rev-vdW-DF2//r2SCAN+rVV10 predicts that the reaction Pb* + 2 F* + 2 HCOOH(g) → Pb vacancy + Pb(HCOO)2(g) + 2 HF(g) at a top Pb atom (originally bonded to 7 F) on β-PbF2(111) surface (A = 1.35 nm² per surface cell) (remark: r2SCAN+rVV10 missed its lab check on which materials etch; may include a rearrangement of the surface; the vacancy's form may be peculiar to r2SCAN+rVV10) has an overall energy of reaction per atom etched of 2.94 eV.